With PBEsol, we obtain for IrPt3Si4 (Pm) a formation energy of -0.77 eV/atom.
Calculations on RbZn2BO3Cl2 (R32) with PBEsol+D3 (remark: doubtful: it includes the strain energy of another functional's geometry) yield a formation energy of -1.89 eV/atom.